Calculated properties

compound; system; theory; remark; net number of Ir atoms deposited per unit area per cycle at 400 °C [atoms/nm²]
thermal ALD of Ir on Ir(100) from Ir(CH2CHCH2)3, then O3; doses: 10 Pa for 2 s then 100 Pa for 10 s, with 5 s purges; a mean-field microkinetic model on optB88-vdW//rev-vdW-DF2 (worse than guessing on published processes); "this model missed its lab check; the model has no sink for the precursor's carbon, so any that stays limits growth; etching; that may be false, as this functional puts deposition too far uphill; the outcome rests on a by-product's vapour pressure, which is very unsure; etching may be this functional's error"; -0.82